Computed values

1. Si-terminated PtSi(011) slab (axes b < a < c) carrying adsorbed C₂H₄: RPBE//rev-vdW-DF2 (remark: the same calculation in rev-vdW-DF2 missed its lab check) surface binding energy of the adsorbate, Eb (negative if bound) -1.32 eV, formation energy ΔEf with respect to gaseous CH₄ and H₂ 1.11 eV
2. SiCl₃N(CH₃)₂/NbSi₂(101̄2) (Si-terminated): r2SCAN+rVV10//rev-vdW-DF2 (remark: the same calculation in rev-vdW-DF2 missed its lab check) surface binding energy of the adsorbate, Eb (negative if bound) -0.72 eV, formation energy, gas references CH₄, NH₃, SiH₄, HCl and H₂ -1.73 eV